Simulation summary

r²SCAN run on Hf2NbCo (P4/mmm) finished: size of the spin moment per cobalt atom with spin-orbit interaction included = 1.37 μB, total spin moment (SOC included) = 0.84 μB per formula unit
r²SCAN run on CoMnGe4 (No. 87) finished: ⟨V_Bader⟩(Mn) = 11.7 Å3, ⟨V_Bader⟩(Co) = 11.9 Å3, ⟨V_Bader⟩(Ge) = 16.8 Å3
r2SCAN + spin-orbit coupling run on Rb2W3O12Te (No. 159) finished: spin splitting of the valence band = 0.00 meV, spin-splitting energy ΔE (CB) = 7 meV, conduction-band spin-splitting coefficient α = 0.18 eV Å
r²SCAN run on Pd5LaCaP2 (No. 123) finished: absorption cross section per particle volume (C_abs/V) for a small sphere immersed in water, 400 to 700 nm = 20 μm²/μm³, absorption cross section per particle volume (C_abs/V) for a small sphere immersed in water, 700 to 1350 nm = 4.4 μm²/μm³